Relaxed structures from a DFT study of these cases:
- an O vacancy with added 2 H near the interface of amorphous Al2O3 on SnO(001)
- an O vacancy near the interface of amorphous Al2O3 on SnO(001)

They can include metastable forms and reference structures, such as a clean host or a free molecule. Learned potentials proposed many of the starting structures, and made any amorphous part.

A periodic cell (Al50H2O122Sn48, charge +3, net moment 1 μB), relaxed in r2SCAN+rVV10:
222
Lattice="10.7281 0 0 0 10.7281 0 0 0 28.4067" pbc="T T T"
Sn 7.121 1.979 1.72
Sn 4.523 4.638 1.713
Sn 9.941 4.739 1.692
Sn 7.161 7.389 1.697
Sn 9.751 10.124 1.711
Sn 1.784 2.026 1.756
Sn 1.835 7.437 1.894
Sn 4.342 10.003 1.921
O 8.553 3.38 2.784
O 8.584 6.065 2.847
O 5.713 0.603 2.902
O 0.361 0.739 2.901
O 3.216 6.025 2.884
O 5.9 5.973 2.86
O 0.55 6.113 2.95
O 5.753 8.65 2.915
O 0.385 8.8 2.885
O 8.442 8.752 2.91
O 3.025 0.667 3.023
O 8.384 0.718 2.984
O 3.189 3.342 2.956
O 5.867 3.287 2.952
O 0.496 3.422 2.958
O 3.066 8.685 3.179
Sn 9.804 2.072 4.029
Sn 7.241 4.676 3.984
Sn 9.82 7.416 4.025
Sn 4.472 2.003 4.088
Sn 1.856 4.694 4.068
Sn 4.535 7.282 4.095
Sn 7.108 10.047 4.06
Sn 1.656 10.11 4.127
Sn 1.813 1.942 6.516
Sn 7.173 1.936 6.509
Sn 4.553 4.601 6.51
Sn 9.916 4.635 6.5
Sn 1.832 7.306 6.509
Sn 7.199 7.305 6.504
Sn 4.455 9.971 6.517
Sn 9.813 9.998 6.512
O 5.793 0.578 7.649
O 8.567 3.287 7.631
O 3.217 5.945 7.643
O 8.58 5.97 7.647
O 0.44 8.654 7.637
O 0.431 0.606 7.655
O 3.108 0.585 7.687
O 8.47 0.609 7.698
O 0.512 3.291 7.689
O 3.201 3.264 7.659
O 5.884 3.262 7.706
O 5.902 5.944 7.671
O 0.539 5.971 7.686
O 3.133 8.626 7.712
O 5.812 8.627 7.65
O 8.495 8.649 7.698
Sn 4.499 1.917 8.807
Sn 9.86 1.943 8.794
Sn 1.874 4.615 8.796
Sn 7.243 4.614 8.793
Sn 4.52 7.278 8.794
Sn 9.882 7.305 8.797
Sn 1.773 9.975 8.801
Sn 7.138 9.976 8.805
Sn 9.963 4.475 11.24
Sn 1.924 7.213 11.229
Sn 1.848 1.819 11.261
Sn 7.206 1.871 11.314
Sn 4.647 4.53 11.263
Sn 7.176 7.249 11.264
Sn 4.476 9.914 11.303
Sn 9.817 9.962 11.266
O 3.283 3.158 12.349
O 8.637 5.886 12.349
O 0.441 0.5 12.414
O 8.623 3.204 12.427
O 0.604 5.867 12.407
O 3.283 5.861 12.373
O 0.451 8.547 12.358
O 5.834 8.59 12.441
O 3.116 0.502 12.498
O 5.8 0.537 12.451
O 8.471 0.509 12.488
O 0.583 3.177 12.451
O 5.935 3.215 12.536
O 5.962 5.899 12.467
O 3.144 8.542 12.481
O 8.519 8.55 12.51
Sn 9.92 7.198 13.331
Sn 1.977 4.487 13.501
Sn 4.52 1.866 13.604
Sn 9.908 1.87 13.631
Sn 7.3 4.553 13.62
Sn 4.543 7.205 13.604
Sn 1.779 9.89 13.585
Sn 7.141 9.923 13.624
O 10.495 4.633 15.594
Al 10.385 6.582 15.861
O 1.512 6.371 16.072
H 4.048 1.262 16.494
Al 1.391 4.616 16.471
O 0.043 8.273 16.663
O 8.934 6.086 16.912
Al 1.827 7.891 16.922
O 2.556 3.491 16.98
O 3.487 0.782 17.129
Al 9.548 4.414 17.071
O 8.836 0.07 17.336
O 0.565 1.495 17.324
H 3.985 7.261 17.54
Al 3.756 9.734 17.477
O 8.668 2.985 17.572
Al 2.161 1.993 17.712
Al 9.801 9.319 17.674
O 5.824 4.003 17.779
Al 9.698 1.52 17.899
O 0.3 4.751 18.022
O 8.229 8.551 18.005
O 5.583 9.455 17.982
Al 7.295 10.276 18.2
Al 7.033 2.946 18.409
Al 8.349 6.848 18.38
O 4.308 6.977 18.425
O 1.723 7.196 18.648
O 6.664 1.24 18.731
O 6.722 6.6 18.899
Al 5.689 8.005 19.026
O 2.82 9.714 18.978
Al 5.9 5.031 19.166
O 10.647 9.434 19.25
Al 0.497 5.941 19.353
O 2.362 1.896 19.545
O 9.554 1.265 19.622
O 9.451 6.218 19.594
Al 3.2 6.262 19.684
O 7.204 4.035 19.872
Al 1.52 8.63 19.942
O 7.651 10.132 19.99
O 1.941 5.035 20.096
Al 2.922 0.285 20.166
O 4.595 5.316 20.355
Al 6.43 0.788 20.529
Al 9.499 10.103 20.493
O 4.548 0.597 20.749
Al 2.147 3.325 20.685
O 5.709 8.441 20.733
O 0.56 7.268 20.801
O 3.035 7.521 20.939
Al 9.999 2.04 21.096
O 1.85 9.982 21.195
O 8.93 8.478 21.34
Al 9.383 6.682 21.383
O 6.266 2.317 21.452
O 0.646 3.031 21.479
Al 7.239 9.032 21.613
O 3.614 3.237 21.688
Al 7.291 3.879 21.675
O 10.063 0.414 21.855
O 8.893 3.157 21.888
O 7.84 5.818 21.921
Al 4.459 7.981 21.936
Al 4.65 1.865 22.033
O 6.871 10.707 22.149
Al 4.335 4.899 22.206
Al 1.406 6.436 22.159
O 10.549 5.574 22.366
O 4.971 6.529 22.716
O 2.625 5.322 22.871
Al 2.072 9.466 22.863
Al 10.111 3.912 23.009
O 5.989 4.352 23.015
O 3.842 9.245 23.007
O 6.881 8.253 23.145
Al 6.707 6.361 23.187
O 1.468 7.837 23.289
Al 10.492 0.596 23.584
O 4.359 1.126 23.589
Al 7.366 0.641 23.677
O 10.553 2.326 23.908
O 1.349 10.638 23.899
O 7.259 2.31 24.15
O 8.932 10.715 24.16
O 9.074 4.408 24.381
Al 4.649 9.99 24.423
O 3.971 3.692 24.64
Al 2.638 4.849 24.631
Al 5.829 3.379 24.726
O 7.11 6.633 24.891
O 6.389 10.423 24.866
Al 1.421 7.454 25.018
Al 6.91 8.45 24.962
Al 3.706 1.851 25.143
O 1.034 4.335 25.155
O 5.11 8.416 25.296
O 2.873 6.447 25.433
Al 8.342 2.998 25.501
O 10.633 6.742 25.506
Al 0.476 2.574 25.593
Al 10.043 5.052 25.739
O 3.577 10.641 25.678
O 2.076 1.871 25.759
Al 1.661 0.032 25.881
O 5.266 2.065 25.929
O 1.404 8.936 25.86
O 10.666 0.626 25.989
O 6.945 4.045 25.951
Al 9.073 10.621 25.954
O 8.444 8.883 26.067
O 7.996 1.222 26.442
Al 7.032 5.726 26.409
Al 4.293 7.221 26.351
Al 6.291 0.772 26.478
O 9.842 3.341 26.473
Al 9.561 7.569 26.73
O 8.741 5.987 26.903
O 5.517 6.242 27.051
O 3.394 8.259 27.474
Al 3.862 10.013 27.451
O 5.51 10.516 27.626
Al 1.576 8.706 27.66
O 2.106 10.428 27.742
O 10.655 8.166 27.937

A periodic cell (Al50H2O122Sn48, charge +3, net moment 1 μB), relaxed in r2SCAN+rVV10:
222
Lattice="10.7281 0 0 0 10.7281 0 0 0 28.4067" pbc="T T T"
Sn 9.894 4.759 1.635
Sn 7.11 7.415 1.643
Sn 9.713 10.138 1.648
Sn 1.74 2.047 1.7
Sn 7.07 2 1.662
Sn 4.468 4.667 1.664
Sn 1.796 7.457 1.857
Sn 4.303 10.027 1.889
O 8.501 3.4 2.727
O 0.317 0.758 2.843
O 5.848 5.999 2.81
O 8.532 6.085 2.791
O 0.343 8.82 2.839
O 5.671 0.63 2.866
O 8.341 0.737 2.92
O 5.814 3.314 2.894
O 0.446 3.44 2.905
O 3.137 3.367 2.906
O 3.167 6.047 2.852
O 0.501 6.133 2.901
O 5.714 8.674 2.879
O 8.4 8.774 2.854
O 2.98 0.695 2.976
O 3.024 8.713 3.143
Sn 7.192 4.699 3.925
Sn 4.424 2.033 4.038
Sn 9.755 2.09 3.967
Sn 1.801 4.713 4.02
Sn 9.769 7.436 3.969
Sn 7.073 10.072 4.008
Sn 4.491 7.305 4.054
Sn 1.606 10.137 4.077
Sn 1.759 1.979 6.449
Sn 7.119 1.956 6.44
Sn 4.49 4.627 6.44
Sn 9.855 4.664 6.428
Sn 1.758 7.344 6.44
Sn 7.127 7.327 6.435
Sn 9.751 10.028 6.444
Sn 4.392 9.998 6.452
O 0.374 0.645 7.583
O 3.053 0.619 7.62
O 5.738 0.597 7.583
O 8.414 0.632 7.638
O 0.458 3.329 7.623
O 3.146 3.298 7.6
O 5.83 3.281 7.634
O 8.512 3.31 7.558
O 0.466 6.01 7.62
O 3.145 5.979 7.56
O 5.832 5.964 7.61
O 8.509 5.993 7.573
O 5.739 8.646 7.589
O 0.367 8.692 7.582
O 3.059 8.662 7.645
O 8.423 8.674 7.621
Sn 4.444 1.943 8.739
Sn 9.803 1.974 8.724
Sn 7.182 4.635 8.718
Sn 1.812 4.655 8.724
Sn 4.443 7.304 8.723
Sn 9.805 7.336 8.726
Sn 1.708 10.015 8.735
Sn 7.074 9.998 8.738
Sn 4.572 4.533 11.146
Sn 9.894 4.509 11.134
Sn 1.806 7.289 11.143
Sn 1.794 1.86 11.199
Sn 7.145 1.87 11.244
Sn 7.073 7.275 11.154
Sn 4.384 9.955 11.239
Sn 9.75 10.013 11.225
O 3.188 5.909 12.189
O 8.536 5.907 12.211
O 3.227 3.207 12.281
O 8.576 3.226 12.323
O 0.499 5.94 12.33
O 3.055 0.543 12.43
O 5.745 0.536 12.384
O 0.378 0.574 12.364
O 5.89 3.227 12.433
O 0.533 3.251 12.38
O 5.864 5.907 12.364
O 0.328 8.615 12.36
O 3.031 8.581 12.418
O 5.713 8.587 12.376
O 8.393 8.568 12.406
O 8.416 0.536 12.471
Sn 9.786 7.22 13.242
Sn 1.913 4.557 13.391
Sn 7.226 4.574 13.499
Sn 4.439 7.208 13.46
Sn 4.461 1.897 13.563
Sn 9.846 1.925 13.56
Sn 1.709 9.949 13.567
Sn 7.052 9.93 13.562
H 3.127 6.009 15.618
O 10.674 4.917 15.713
Al 9.964 6.617 15.825
O 2.462 6.168 16.313
Al 1.517 4.636 16.623
O 10.597 8.024 16.589
O 2.622 3.412 16.94
O 8.747 5.897 16.967
Al 9.654 4.379 17.147
O 0.565 1.61 17.298
O 8.911 10.695 17.347
Al 2.88 7.557 17.36
Al 3.987 9.812 17.507
O 8.733 2.945 17.559
Al 9.834 9.16 17.633
Al 2.171 2 17.793
O 5.821 3.924 17.81
O 3.3 0.622 17.946
Al 9.727 1.452 17.9
O 5.717 9.416 18.021
O 0.4 4.748 18.093
O 8.252 8.46 18.079
Al 7.382 10.2 18.237
Al 7.084 2.905 18.385
Al 8.327 6.754 18.449
O 4.211 6.952 18.49
O 6.759 1.196 18.724
O 1.724 7.202 18.707
O 6.693 6.511 18.928
Al 5.653 7.896 18.993
Al 5.91 4.934 19.204
O 3.221 9.335 19.236
O 10.673 9.412 19.212
Al 0.545 5.957 19.411
O 9.613 1.23 19.634
O 9.49 6.174 19.627
O 2.224 2.018 19.663
Al 3.319 6.184 19.848
Al 3.017 0.395 19.859
O 7.273 3.982 19.86
Al 1.413 8.601 19.957
H 3.676 8.872 19.963
O 7.701 10.111 20.025
O 1.963 5.055 20.214
Al 6.458 0.781 20.512
O 4.669 5.194 20.466
Al 9.532 10.1 20.493
O 4.572 0.607 20.677
O 5.693 8.382 20.716
Al 2.125 3.349 20.839
O 0.567 7.272 20.841
Al 10.028 2.019 21.118
O 3.103 7.42 21.104
O 1.885 10.006 21.062
O 6.267 2.3 21.45
Al 9.411 6.661 21.423
O 8.949 8.455 21.36
O 0.609 3.076 21.609
Al 7.245 9.009 21.586
Al 7.312 3.838 21.67
O 3.612 3.187 21.795
O 10.099 0.393 21.869
O 8.896 3.111 21.909
O 7.864 5.788 21.923
Al 4.654 1.801 22.02
Al 4.572 7.917 22.068
O 6.856 10.683 22.147
Al 1.471 6.434 22.176
Al 4.365 4.811 22.33
O 10.583 5.583 22.396
O 4.991 6.438 22.838
Al 2.119 9.495 22.758
O 2.628 5.277 22.924
Al 10.144 3.89 23.002
O 3.881 9.252 22.99
O 6.062 4.305 23.054
O 6.809 8.218 23.105
Al 6.747 6.29 23.211
O 1.508 7.867 23.27
Al 10.522 0.572 23.608
O 4.4 1.094 23.597
Al 7.393 0.612 23.665
O 1.403 10.632 23.853
O 10.537 2.301 23.953
O 8.953 10.671 24.148
O 7.298 2.27 24.168
O 9.116 4.397 24.387
Al 4.67 9.99 24.414
O 4.017 3.691 24.642
Al 5.879 3.347 24.74
Al 2.659 4.833 24.678
O 7.177 6.634 24.889
Al 6.92 8.439 24.945
O 6.419 10.396 24.862
Al 1.448 7.464 24.989
Al 3.74 1.836 25.14
O 1.069 4.31 25.214
O 5.124 8.402 25.282
O 2.889 6.446 25.442
Al 8.393 2.978 25.491
O 10.669 6.732 25.493
Al 0.5 2.553 25.612
O 2.106 1.853 25.746
Al 10.085 5.035 25.747
O 3.609 10.63 25.681
Al 1.699 0.014 25.854
O 5.298 2.043 25.936
O 1.43 8.932 25.851
Al 9.097 10.59 25.944
O 10.697 0.588 25.957
O 6.993 4.027 25.955
O 8.461 8.86 26.054
Al 4.315 7.213 26.346
Al 7.075 5.713 26.401
Al 6.327 0.746 26.477
O 8.034 1.188 26.452
O 9.868 3.322 26.494
Al 9.588 7.558 26.707
O 8.781 5.974 26.907
O 5.55 6.228 27.025
Al 3.886 10.004 27.448
O 3.419 8.25 27.474
Al 1.594 8.703 27.645
O 5.54 10.491 27.624
O 2.127 10.423 27.73
O 10.665 8.174 27.92

A periodic cell (Al50H2O122Sn48, charge +3, net moment 1 μB), relaxed in r2SCAN+rVV10:
222
Lattice="10.7281 0 0 0 10.7281 0 0 0 28.4067" pbc="T T T"
Sn 7.145 1.947 1.704
Sn 1.808 2 1.739
Sn 4.548 4.612 1.699
Sn 9.965 4.711 1.675
Sn 7.175 7.359 1.684
Sn 9.764 10.094 1.694
Sn 1.848 7.412 1.873
Sn 4.357 9.975 1.897
O 8.582 3.349 2.768
O 8.603 6.034 2.83
O 5.731 0.573 2.886
O 0.381 0.713 2.879
O 3.218 3.318 2.943
O 5.896 3.256 2.939
O 0.524 3.396 2.945
O 5.92 5.943 2.855
O 3.236 6 2.863
O 0.57 6.086 2.94
O 5.764 8.62 2.901
O 8.451 8.72 2.899
O 0.395 8.774 2.872
O 3.044 0.644 3.012
O 8.402 0.688 2.979
O 3.074 8.659 3.165
Sn 9.829 2.043 4.011
Sn 7.266 4.645 3.969
Sn 9.837 7.387 4.009
Sn 7.121 10.016 4.045
Sn 4.495 1.975 4.071
Sn 1.881 4.671 4.051
Sn 4.547 7.257 4.079
Sn 1.672 10.084 4.109
Sn 1.837 1.923 6.503
Sn 7.194 1.9 6.5
Sn 4.585 4.58 6.498
Sn 9.947 4.6 6.483
Sn 1.857 7.289 6.494
Sn 7.221 7.271 6.491
Sn 4.468 9.952 6.508
Sn 9.825 9.964 6.499
O 5.806 0.549 7.646
O 0.445 0.582 7.63
O 8.598 3.246 7.615
O 3.231 3.25 7.647
O 3.249 5.933 7.626
O 8.611 5.931 7.63
O 0.454 8.63 7.628
O 5.827 8.599 7.63
O 3.122 0.572 7.684
O 8.482 0.568 7.696
O 5.915 3.233 7.698
O 0.543 3.265 7.687
O 0.57 5.945 7.667
O 5.935 5.915 7.671
O 3.148 8.614 7.711
O 8.509 8.608 7.694
Sn 4.521 1.898 8.8
Sn 9.883 1.908 8.78
Sn 1.905 4.598 8.779
Sn 7.278 4.58 8.78
Sn 4.546 7.258 8.784
Sn 9.905 7.27 8.781
Sn 7.149 9.94 8.798
Sn 1.783 9.958 8.79
Sn 9.988 4.419 11.206
Sn 1.968 7.232 11.19
Sn 1.883 1.804 11.275
Sn 7.207 1.81 11.336
Sn 4.705 4.509 11.252
Sn 7.206 7.218 11.282
Sn 9.811 9.913 11.271
Sn 4.487 9.92 11.354
O 3.313 3.181 12.35
O 0.655 5.847 12.319
O 8.692 5.812 12.339
O 3.338 5.88 12.307
O 0.462 8.523 12.343
O 0.436 0.481 12.389
O 8.664 3.132 12.41
O 8.477 0.444 12.523
O 5.803 0.507 12.517
O 0.622 3.163 12.475
O 5.984 3.196 12.534
O 6.014 5.868 12.496
O 3.145 8.552 12.525
O 5.841 8.556 12.458
O 3.103 0.508 12.565
O 8.536 8.473 12.554
Sn 9.978 7.124 13.314
Sn 2.018 4.507 13.443
Sn 9.924 1.823 13.617
Sn 7.348 4.506 13.613
Sn 4.565 7.175 13.603
Sn 1.764 9.878 13.585
Sn 4.54 1.882 13.686
Sn 7.154 9.872 13.67
H 2.102 5.934 15.441
O 10.56 4.671 15.796
Al 10.517 6.573 15.884
H 0.581 8.891 15.889
O 1.677 6.555 16.078
O 10.629 8.432 16.427
Al 1.025 3.915 16.936
O 8.983 6.276 16.912
Al 9.346 4.571 17.138
O 3.419 0.787 17.164
O 0.612 2.145 17.222
Al 2.77 7.553 17.214
O 8.93 0.193 17.301
O 2.656 3.716 17.339
O 8.559 3.054 17.469
Al 3.8 9.882 17.452
O 5.798 4.061 17.717
Al 9.791 9.412 17.659
Al 9.725 1.703 17.822
Al 2.453 2.04 17.781
O 8.233 8.67 17.957
O 5.608 9.516 17.991
O 0.037 4.654 18.249
Al 7.297 10.327 18.186
Al 6.962 2.977 18.365
O 4.105 6.962 18.356
Al 8.275 6.986 18.383
O 1.633 7.151 18.624
O 6.67 1.274 18.716
O 6.623 6.679 18.78
Al 5.466 8.007 18.934
O 2.891 9.596 19.017
Al 5.858 5.084 19.106
O 10.646 9.453 19.21
Al 0.419 5.965 19.413
O 9.68 1.403 19.515
O 2.321 1.859 19.605
O 9.36 6.333 19.589
Al 3.185 6.183 19.691
O 7.169 4.085 19.817
Al 1.516 8.602 19.898
O 7.696 10.198 19.977
Al 2.927 0.232 20.143
O 1.875 5.029 20.148
O 4.588 5.278 20.352
Al 6.422 0.809 20.503
Al 9.497 10.056 20.5
O 4.547 0.598 20.719
Al 2.112 3.311 20.726
O 5.651 8.434 20.673
O 0.511 7.296 20.792
Al 9.992 2.08 21.049
O 2.979 7.443 20.962
O 1.813 9.956 21.168
O 8.889 8.496 21.344
O 6.251 2.339 21.415
Al 9.344 6.705 21.394
O 0.631 3.032 21.564
Al 7.268 3.906 21.625
Al 7.177 9.034 21.57
O 3.597 3.228 21.695
O 10.017 0.444 21.795
O 8.872 3.184 21.838
O 7.806 5.83 21.9
Al 4.427 7.962 21.906
Al 4.64 1.857 22.006
Al 1.418 6.434 22.111
O 6.819 10.706 22.124
Al 4.318 4.884 22.207
O 10.53 5.582 22.324
O 4.941 6.521 22.703
Al 2.04 9.451 22.837
O 2.604 5.306 22.865
Al 10.105 3.911 22.977
O 5.978 4.353 23
O 3.812 9.237 22.972
O 6.833 8.253 23.109
Al 6.673 6.357 23.169
O 1.445 7.824 23.267
Al 10.457 0.597 23.528
Al 7.346 0.628 23.647
O 4.346 1.114 23.561
O 10.475 2.31 23.915
O 1.306 10.631 23.861
O 7.242 2.297 24.116
O 8.915 10.693 24.122
O 9.062 4.415 24.348
Al 4.627 9.983 24.382
O 3.956 3.683 24.619
Al 2.614 4.834 24.615
Al 5.815 3.37 24.698
O 6.37 10.41 24.838
O 7.096 6.637 24.865
Al 6.886 8.45 24.932
Al 1.403 7.441 24.991
Al 3.688 1.843 25.112
O 1.011 4.316 25.132
O 5.085 8.411 25.27
O 2.851 6.433 25.418
Al 8.335 2.994 25.45
O 10.618 6.732 25.489
Al 0.444 2.555 25.579
O 3.554 10.63 25.64
O 2.053 1.859 25.719
Al 10.027 5.043 25.715
Al 1.636 0.024 25.849
O 1.388 8.928 25.829
O 5.249 2.054 25.9
O 6.934 4.038 25.916
Al 9.058 10.611 25.921
O 10.647 0.614 25.994
O 8.428 8.875 26.042
Al 4.275 7.209 26.323
Al 6.275 0.763 26.447
O 7.979 1.209 26.405
Al 7.018 5.719 26.378
O 9.816 3.339 26.453
Al 9.545 7.562 26.707
O 8.722 5.983 26.883
O 5.501 6.232 27.022
O 3.378 8.249 27.449
Al 3.846 10.002 27.404
Al 1.562 8.699 27.627
O 5.487 10.513 27.599
O 2.097 10.419 27.716
O 10.645 8.154 27.917

A periodic cell (Al50H2O122Sn48, charge +2), relaxed in r2SCAN+rVV10:
222
Lattice="10.7281 0 0 0 10.7281 0 0 0 28.4067" pbc="T T T"
Sn 7.107 1.989 1.692
Sn 1.77 2.057 1.737
Sn 4.538 4.643 1.685
Sn 9.963 4.756 1.665
Sn 7.159 7.396 1.665
Sn 9.713 10.148 1.688
Sn 1.826 7.47 1.875
Sn 4.302 10.021 1.906
O 8.564 3.389 2.717
O 5.919 5.976 2.83
O 3.229 6.056 2.812
O 8.603 6.077 2.799
O 0.355 8.828 2.839
O 5.676 0.609 2.861
O 0.324 0.768 2.852
O 5.879 3.289 2.934
O 3.201 3.364 2.919
O 0.507 3.451 2.945
O 0.567 6.142 2.924
O 5.718 8.654 2.85
O 8.41 8.762 2.881
O 2.988 0.688 2.994
O 8.348 0.728 2.961
O 3.038 8.711 3.161
Sn 9.787 2.094 4.004
Sn 1.874 4.724 4.045
Sn 7.262 4.684 3.954
Sn 9.811 7.435 3.999
Sn 7.071 10.053 4.034
Sn 4.462 2.016 4.071
Sn 4.533 7.289 4.06
Sn 1.615 10.138 4.105
Sn 7.159 1.939 6.521
Sn 1.798 1.957 6.528
Sn 4.577 4.599 6.523
Sn 9.941 4.651 6.513
Sn 1.833 7.321 6.523
Sn 7.198 7.307 6.518
Sn 4.412 9.965 6.529
Sn 9.771 10.011 6.524
O 5.75 0.57 7.644
O 8.581 3.296 7.621
O 3.242 5.951 7.639
O 5.781 8.621 7.65
O 0.41 8.674 7.634
O 0.389 0.626 7.653
O 3.065 0.588 7.705
O 8.427 0.619 7.736
O 0.526 3.309 7.727
O 3.215 3.268 7.663
O 5.897 3.255 7.748
O 5.928 5.938 7.696
O 0.567 5.992 7.716
O 8.605 5.981 7.659
O 8.465 8.657 7.73
O 3.104 8.629 7.762
Sn 4.485 1.911 8.817
Sn 9.844 1.957 8.803
Sn 1.899 4.628 8.808
Sn 7.268 4.615 8.805
Sn 4.521 7.274 8.808
Sn 9.882 7.319 8.81
Sn 1.731 9.987 8.812
Sn 7.095 9.978 8.816
Sn 9.975 4.479 11.248
Sn 1.832 1.818 11.27
Sn 7.184 1.862 11.333
Sn 4.665 4.516 11.286
Sn 1.935 7.215 11.254
Sn 7.173 7.244 11.285
Sn 4.442 9.893 11.334
Sn 9.781 9.969 11.274
O 0.398 0.516 12.418
O 3.288 3.148 12.373
O 8.626 3.205 12.427
O 3.308 5.847 12.402
O 0.634 5.88 12.444
O 8.657 5.884 12.368
O 0.429 8.563 12.357
O 3.076 0.495 12.527
O 5.761 0.516 12.476
O 8.431 0.511 12.528
O 0.587 3.187 12.483
O 5.984 5.882 12.505
O 5.811 8.57 12.476
O 5.938 3.195 12.592
O 3.125 8.524 12.562
O 8.496 8.551 12.554
Sn 9.924 7.207 13.34
Sn 1.989 4.481 13.512
Sn 4.501 1.848 13.625
Sn 9.891 1.874 13.639
Sn 7.32 4.542 13.636
Sn 4.547 7.186 13.637
Sn 1.734 9.897 13.607
Sn 7.114 9.916 13.651
O 10.515 4.633 15.58
Al 10.411 6.582 15.854
O 1.543 6.365 16.068
H 4.014 1.23 16.427
Al 1.415 4.607 16.442
O 0.064 8.254 16.667
O 8.945 6.076 16.898
Al 1.874 7.889 16.908
O 2.589 3.518 17.019
Al 9.564 4.405 17.047
O 3.492 0.781 17.119
O 8.86 0.061 17.329
O 0.581 1.532 17.314
Al 3.739 9.711 17.428
H 4.403 6.621 17.465
O 8.676 2.981 17.559
Al 2.186 2 17.706
Al 9.821 9.304 17.664
O 5.834 4.024 17.791
Al 9.713 1.518 17.886
O 0.307 4.741 18.007
O 8.243 8.544 17.991
O 5.596 9.451 17.953
Al 7.307 10.265 18.177
Al 7.044 2.944 18.39
Al 8.358 6.84 18.358
O 4.287 6.972 18.36
O 1.73 7.177 18.636
O 6.68 1.238 18.716
O 6.717 6.594 18.859
Al 5.678 8.002 18.983
O 2.852 9.693 18.967
Al 5.936 5.019 19.201
O 10.666 9.418 19.241
Al 0.505 5.931 19.331
O 2.375 1.877 19.54
O 9.575 1.253 19.609
O 9.456 6.214 19.58
Al 3.206 6.234 19.652
O 7.233 4.015 19.872
Al 1.551 8.607 19.923
O 7.667 10.124 19.971
Al 2.941 0.263 20.148
O 1.948 5.016 20.085
O 4.6 5.291 20.346
Al 6.443 0.778 20.51
Al 9.516 10.088 20.476
O 4.564 0.581 20.734
Al 2.155 3.306 20.673
O 5.724 8.423 20.696
O 0.581 7.246 20.794
O 3.079 7.527 20.871
Al 10.014 2.019 21.089
O 1.865 9.963 21.178
O 8.939 8.461 21.324
O 6.271 2.304 21.439
Al 9.384 6.665 21.366
O 0.655 3.018 21.472
Al 7.248 9.019 21.585
O 3.621 3.218 21.679
Al 7.303 3.853 21.677
O 10.078 0.392 21.845
O 8.903 3.129 21.881
O 7.84 5.799 21.9
Al 4.476 7.971 21.906
Al 4.658 1.844 22.021
O 6.881 10.693 22.128
Al 4.337 4.88 22.195
Al 1.392 6.401 22.158
O 10.539 5.552 22.354
O 4.971 6.513 22.689
Al 2.084 9.444 22.845
O 2.625 5.301 22.856
Al 10.12 3.885 23.001
O 5.993 4.338 23.003
O 3.853 9.227 22.984
O 6.878 8.235 23.113
Al 6.705 6.343 23.165
O 1.484 7.811 23.271
Al 10.501 0.568 23.581
O 4.362 1.105 23.574
Al 7.37 0.619 23.661
O 10.561 2.3 23.891
O 1.362 10.612 23.882
O 7.259 2.29 24.126
O 8.935 10.689 24.14
O 9.075 4.381 24.363
Al 4.649 9.964 24.415
O 3.975 3.668 24.624
Al 2.641 4.824 24.62
Al 5.83 3.356 24.714
O 6.391 10.399 24.843
O 7.118 6.613 24.864
Al 6.91 8.43 24.937
Al 1.425 7.432 25.006
Al 3.711 1.819 25.134
O 1.034 4.31 25.13
O 5.112 8.387 25.263
O 2.874 6.421 25.416
Al 8.344 2.971 25.485
O 10.633 6.718 25.475
Al 0.48 2.547 25.578
O 2.08 1.849 25.744
Al 10.042 5.029 25.723
O 3.586 10.623 25.67
O 1.414 8.911 25.845
Al 1.671 0.004 25.877
O 5.273 2.041 25.914
O 6.95 4.022 25.931
Al 9.077 10.593 25.938
O 10.67 0.6 25.953
O 8.441 8.857 26.035
Al 4.294 7.205 26.332
O 8.002 1.201 26.41
Al 7.034 5.705 26.384
Al 6.297 0.748 26.466
O 9.846 3.315 26.452
Al 9.557 7.546 26.703
O 8.744 5.961 26.87
O 5.515 6.213 27.01
O 3.402 8.241 27.451
Al 3.866 9.995 27.478
O 5.528 10.47 27.594
Al 1.576 8.678 27.662
O 2.099 10.407 27.72
O 10.643 8.155 27.897
